Computed values

According to DFT (r2SCAN), Ti7Bi in I4/mmm, No. 139 (biaxially strained by +1.5% in the (110) plane) has a volume of 18.6 Å³/atom. According to DFT (r2SCAN), Au2ZnSiS3Se in Cm, No. 8 has a density of 6.125 g/cm³, a mean distance to the nearest neighbour of 2.234 Å, a lattice constant a of 8.353 Å, a lattice constant b of 7.477 Å, a lattice constant c of 6.982 Å and a β of the conventional cell of 124.5 °. According to DFT (LDA), TaAs in P-62m, No. 189 has a density of states within about 0.2 eV of the Fermi level of 0.453 states/eV per atom. According to WC, SrZrSbPO8 in Cm, No. 8 (at the lattice parameters of SrZrSbAsO8) has an electron effective mass of 0.87 m_e. At the BEEF-vdW level, MnRu5Ga4 in P4/mmm, No. 123 (at the lattice parameters of MnCo5Ga4) shows a density of states within about 0.2 eV of the Fermi level of 0.656 states/eV per atom, a spin polarisation near the Fermi level of 17.28 % and a largest spin moment on one atom of 2.419 μB. At the DFT-PBEsol level, NiRh3Co4 in P4mm, No. 99 (uniaxial strain ∥ [110]: -2.25%, transverse dimensions constant) shows a mean distance to the nearest neighbour of 2.466 Å, a shortest distance from Ni to its first shell of neighbours of 2.535 Å and a longest distance from Ni to its first shell of neighbours of 2.566 Å. According to DFT (LDA), ScAsTe in P4/nmm, No. 129 has a lowest optical phonon at the zone centre (negative if imaginary) of 75.44 cm⁻¹. According to BEEF-vdW, ZrNb2Si2C5 in P3m1 (P3m1 order with 30% unlike pairs) has a density of states within about 0.4 eV of the Fermi level of 0.311 states/eV per atom. At the SevenNet-l3i5 (machine-learned potential) level, Pb2CdO3 in I4/mmm, No. 139 shows a formation energy of -1.01 eV/atom. At the PET-OMat-S (machine-learned potential) level, Sn2C5Si in Pmm2, No. 25 shows a lowest optical phonon at the zone centre (negative if imaginary) of -624.4 cm⁻¹. According to DFT-PBEsol, BaPdO3 in P63mc (on the lattice of CaPdO3) (remark: doubtful) has a hole mass (harmonic mean over directions) of 3.160 m_e. At the DFT-PBEsol level, Ta2C3 in Cmcm, No. 63 shows a volume of 9.9 Å³/atom. At the DFT-PBEsol level, Zn3Sb2 in C2/m, No. 12 (biaxially strained by +2.4% in the (010) plane) shows an energy relative to the unstrained cell of 7.400 meV/atom and a mean in-plane stress, positive in tension of 2.076 GPa. At the PET-OMat-S (machine-learned potential) level, U2OsC2 in I4/mmm, No. 139 (biaxially strained by +2.4% in the (001) plane) (remark: without LO-TO splitting) shows a highest zone-center phonon of 622 cm-1. According to r²SCAN+rVV10, AgPbOBr in P4/nmm, No. 129 (at 4 gigapascals) has a volume of 22.5 Å³/atom. At the DFT-PBEsol level, Nb3VPt4Si4 in Pm shows a magnetic moment of 0.06 μB/atom. At the vdW-DF level, Al4BN4P in R3m, No. 160 (remark: doubtful: it includes the strain energy of another functional's geometry) shows a formation energy of -0.93 eV/atom. At the rVV10 level, CaAuSb in P6_3mc, No. 186 (biaxially strained by +2.4% in the (10-10) plane, cell otherwise fixed) shows a density of states within about 0.2 eV of the Fermi level of 0.072 states/eV per atom. At the DFT-PBEsol level, Sc5Ag4Al in P4/mmm, No. 123 (biaxially strained by +1.5% in the (100) plane) shows a volume of 19.5 Å³/atom. At the vdW-DF-C09 level, RbNbCl6 in C2/m, No. 12 shows a volume of 27.3 Å³/atom. According to PET-OMAD-S+D3(BJ) (machine-learned potential), In5GaSb5As in P3m1, No. 156 (biaxially strained by +1.5% in the (0001) plane) has an energy relative to the unstrained cell of 4.109 meV/atom and a mean in-plane stress, positive in tension of 1.391 GPa. At the PBEsol+DMFT level, Co6Fe3Al2In in Immm, No. 71 (uniaxially strained by -1.5% along [100]) shows a largest lasting moment of a d shell in the paramagnet of 2.549 μB and a largest instantaneous moment of a d shell of 2.760 μB. At the DFT (r2SCAN) level, RuCoSi in P4/nmm, No. 129 shows a magnetic moment of 0.58 μB/atom. At the vdW-DF3-opt1 level, SrAuSn2 in Cmcm, No. 63 (uniaxially strained by +2% along [100]) shows a theoretical band gap of 0.00 eV.